Computed values

HfO2 (Pa-3) was studied in MS2, where its calculated Eg^dir equals 4.654 eV. Experiment gives HfO2 (phase not stated) a smallest direct gap of 5.9 eV.
In3Ga3Sb5As (No. 6) was studied in HSEsol, where its calculated Eg^dir equals 0.320 eV.
Within M05-2X, SiSn (No. 82) ((001)-plane biaxial strain: +1.6%) is found to have a calculated Eg^dir of 3.050 eV.
Mg3Ga2O6 (No. 160) was studied in HSE06 hybrid DFT, where its calculated Eg^dir equals 4.391 eV.
Within HSE06+D3(BJ), C26H26Br2N2S3 (P-1) is found to have a calculated Eg^dir of 1.550 eV.
Within B1WC, CCl2F2 (No. 43) (at p = 2 GPa) is found to have a calculated Eg^dir of 7.366 eV.
Within GGA-PBEsol, Ba2YBiO2Te3 (No. 8) (in the unit cell of Ba2ScBiO2Te3) is found to have a calculated Eg^dir of 1.824 eV.
LiCN (No. 62) (shear strain of +2.4% between the [001] and [010] directions) was studied in r2SCAN0, where its calculated Eg^dir equals 8.447 eV.